Simulation summary

crystal, space group, case, functional, remark, result
bond-breaking step that turns adsorbed SiF2 into adsorbed SiF plus fluorine adatom on Si/Ti-terminated Ti5Si3(0001), -, -, rev-vdW-DF2, "the program warned about an electronic state; the barrier may be too low, as DFT didn't follow the whole path", "length of the breaking Si-F bond in the transition state 2.55 Å; modulus of the imaginary harmonic frequency of the transition structure on a rigid slab 52 cm⁻¹; Q_ads^TS (Bader, net) -1.09 e; change in forward activation energy on including zero-point energy -0.02 eV"
"H-transfer step from adsorbed CH3NC(CH3)O to the Ru(10-15) surface, CH3NC(CH3)O* → CH3C(O)NCH2* + H*", -, -, rev-vdW-DF2, -, "length of the breaking C-H bond in the transition state 1.55 Å; modulus of the imaginary harmonic frequency of the transition structure on a rigid slab 986 cm⁻¹; Q_ads^TS (Bader, net) -0.56 e; change in forward activation energy on including zero-point energy -0.18 eV"
otherwise H-covered Si(001) with a (2×1) reconstruction, -, "reaction SiH2CH3* + H* → SiH2* + CH4(g) (elimination from an adsorbed fragment; the group's CH3 leaves with the other site's H) at the two atoms of one dimer (Ge-SiH2CH3 and Ge-H), surface supercell of 2.36 nm²", rev-vdW-DF2//r²SCAN+rVV10, not checked against measurements, reaction energy to separated products at the most favourable site found 0.86 eV
(CH3)3CNH on Si-terminated TaSi2(10-12), -, -, RPBE//rev-vdW-DF2, the same calculation in rev-vdW-DF2 missed its lab check, "E_form (ref. CH4(g), NH3(g), H2(g)) 2.87 eV"
"H-transfer step from adsorbed BHOH to the W(110) surface, BHOH* → BOH* + H*", -, -, rev-vdW-DF2, -, "length of the breaking B-H bond in the transition state 1.68 Å; modulus of the imaginary harmonic frequency of the transition structure on a rigid slab 445 cm⁻¹; Q_ads^TS (Bader, net) -0.65 e; change in forward activation energy on including zero-point energy -0.10 eV"
a-InGaZnO (In:Ga:Zn = 2:2:1), -, "O atom (bonded to 1 In, 1 Ga and 1 Zn; 3.87 Å from the defect) at interstitial H (charge +1; as a hydroxyl; nearest metals Zn at 2.4 Å, Zn at 2.4 Å, In at 2.7 Å, In at 3.4 Å and Ga at 3.5 Å)", r²SCAN, such values missed their lab check; a learned potential made the glass, NQCC C_Q for ¹⁷O 5.79 MHz; electric field gradient asymmetry parameter 0.42
gas-phase reaction Al(CH3)ClI → AlCl + CH3I, -, -, transition-state theory on CCSD(T)//PBE0-D3(BJ) with Lindemann falloff, the same calculation in ωB97M-V missed its lab check on main-group rates, "log10(k_uni/s⁻¹) at 300 °C, 100 Pa N2 buffer gas -23.0"
amorphous SiO2 surface with a Si-CH3 density of 4.1 nm⁻², -, "(cyclopentadienyl)tris(dimethylamido)hafnium adsorbed, supercell area of 1.45 nm²", transition-state theory on r²SCAN+rVV10, not checked against measurements; one patch of a glass that a learned potential made; the slab may have a lower form, Arrhenius activation energy of molecular desorption at 250 °C 0.65 eV; log10 of the frequency factor for molecular desorption in s⁻¹ at 250 °C 18.7; log10 of the rate coefficient for molecular desorption in s⁻¹ at 150 °C 10.9; log10 of the rate coefficient for molecular desorption in s⁻¹ at 250 °C 12.4
gas-phase dissociative electron attachment e⁻ + Fe(C2Me2)(CO)3 → Fe(CO)3⁻ + MeC≡CMe, -, C2Me2: 2-butyne, B2GP-PLYP-D3(BJ)//ωB97X-D3(BJ), not checked against measurements; the double hybrid and the other functionals disagree; a ground state's spin is unsure; spin-contaminated, thermochemical threshold Eth(0 K) 1.44 eV
gas-phase reaction RuF4 → RuF3 + F, -, -, ωB97M(2)//PBE0-D3(BJ), not checked against measurements, BDE at 298 K 336.3 kJ mol⁻¹
polar Pca2₁ ZrO2 containing Cr on 12.5% of cation sites together with compensating O-site vacancies on 3.12% of O sites, -, "stress-free, one Zr28Cr4O62 SQS, monodomain, 1 = long axis, 3 = polarization direction with fluorite as the nonpolar reference", r²SCAN+rVV10, not checked against measurements, "piezoelectric strain constant d33 -1.7 pm/V; piezoelectric strain constant d31 -0.4 pm/V; piezoelectric strain constant d32 -3.0 pm/V; piezoelectric strain constant d15 -0.9 pm/V; piezoelectric strain constant d24 9.0 pm/V; effective piezoelectric coefficient d33,f of a clamped film along c -2.98 pm/V"
tetragonal NbAs, "I41md, No. 109", "isolated [100] nanowire with a diameter of 0.62 nm, made, 6-atom Nb3As3 repeat unit, axial transport at 300 K", PBEsol on rescaled r²SCAN geometries, not checked against measurements, ballistic conductance Gb 5.00 G₀; area-normalized ballistic conductance 1.28 ×10¹⁵ S/m²; ballistic G/A as a fraction of the bulk value 23.6; conductivity relative to bulk at the same constant relaxation time 25.7
gaseous VI, -, name: vanadium monoiodide, CCSD(T)//ωB97X-D3(BJ), not checked against measurements, IE_ad 7.15 eV
one Fe atom on free-standing monolayer 1T-HfSe2 with one Se vacancy in the upper face, -, where it lands from above, r²SCAN+rVV10, -, "QTAIM charge of Fe -0.05 e; Hirshfeld atomic spin moment, Fe 3.06 Bohr magnetons; M_tot 2 Bohr magnetons; shortest Fe–Se interatomic distance 2.56 Å; shortest Fe–Hf interatomic distance 2.68 Å"
gaseous WCl5(NCO), -, -, PBE0-D3(BJ), -, electric dipole moment 0.61 D; HOMO energy level -9.04 eV; calculated ΔE_HOMO-LUMO 4.01 eV; vibrational zero-point energy 53.8 kJ mol⁻¹; standard-state entropy at 298 K 461 J/(mol K); harmonic frequency of the strongest IR band 2338 cm⁻¹
otherwise hydrogen-passivated Si0.25Ge0.75(001)-2×1 surface, -, "band of the rock of GeH3 bonded to Si (mixed with the motion of the slab's own bonds; 4 modes per cell) at the reacting site after the step Ge2H6(g) → GeH3* + GeH3* (at the two atoms of one dimer (bare Si and bare Si)), simulation cell of 2.5 nm²", r²SCAN+rVV10, the product may have lower forms, ω_harm (lowest mode of the band) 463 cm⁻¹; harmonic frequency ω of the band's highest-frequency mode 487 cm⁻¹